Relaxed structures from a DFT study of the gas-phase reaction RuO4 + Si(NH2)(OSiH3)3 → RuO3(OSi(OSiH3)3)(NH2); second reactant: a molecular model of an amino group on oxide, surface modeled: silicon oxynitride

They can include metastable forms and fragments. Learned potentials proposed many of the starting structures.

A free molecule (11 H, 1 N, 7 O, 1 Ru and 4 Si atoms, triplet), relaxed in ωB97X-D3(BJ):
24
pbc="F F F"
Ru -2.299 -0.312 0.782
N -3.353 -0.818 -0.694
H -4.164 -0.256 -0.921
H -2.811 -1.106 -1.5
O -3.543 0.944 1.044
O -1.201 1.054 1.252
O -2.416 -1.442 1.939
O -0.909 -0.849 -0.409
Si 0.638 -0.306 -0.424
O 1.261 -0.318 1.071
Si 1.686 0.695 2.297
H 1.56 2.109 1.865
H 3.097 0.409 2.657
H 0.816 0.436 3.468
O 0.705 1.179 -1.06
Si -0.298 2.429 -1.417
H -0.233 3.464 -0.36
H -1.696 1.938 -1.557
H 0.139 3.009 -2.711
O 1.485 -1.327 -1.347
Si 2.627 -2.474 -1.051
H 2.962 -3.117 -2.344
H 3.843 -1.849 -0.472
H 2.102 -3.492 -0.107

A free molecule (11 H, 1 N, 7 O, 1 Ru and 4 Si atoms, singlet), relaxed in ωB97X-D3(BJ):
24
pbc="F F F"
Ru -2.321 -0.243 0.799
N -3.323 -0.832 -0.695
H -4.126 -0.286 -0.979
H -2.741 -1.142 -1.465
O -3.658 0.9 0.974
O -1.174 1.059 1.245
O -2.434 -1.346 1.985
O -0.908 -0.837 -0.356
Si 0.641 -0.307 -0.411
O 1.316 -0.317 1.062
Si 1.693 0.686 2.311
H 1.578 2.104 1.89
H 3.091 0.399 2.716
H 0.786 0.416 3.452
O 0.706 1.175 -1.06
Si -0.296 2.426 -1.409
H -0.222 3.462 -0.353
H -1.697 1.939 -1.535
H 0.129 3.004 -2.707
O 1.454 -1.341 -1.351
Si 2.616 -2.473 -1.08
H 2.903 -3.138 -2.373
H 3.85 -1.83 -0.563
H 2.137 -3.478 -0.096
